First-principles data

Task: estimate the r2SCAN result for Zr2V2CuAg3Ga8 (Fmm2).
Answer: D_calc 7.715 g/cc, average nearest-neighbor distance 2.715 Å, lattice parameter along the a axis 7.678 Å, lattice parameter b 7.709 Å, unit cell dimension c 17.88 Å and average bond length from Cu to its 12 closest atoms 2.822 Å

Task: estimate the HSEsol result for BiIrBa2O6 (P-1, no. 2) (remark: doubtful).
Answer: magnetization M 0.20 Bohr magnetons per atom

Task: estimate the PBEsol result for phosphorus substituting for oxygen (site 4 of 4) in VNbO5 (Pnma, no. 62) (1 in every 20 substituted).
Answer: theoretical ε(lowest unoccupied) − ε(highest occupied) 0.352 eV

Q: What does MACE-MPA-0 (machine-learned potential) give for the (010) surface of Mg5Rh6Sn (Cmmm) (13.1 Å film)?
A: The surface energy is 1.49 J m⁻².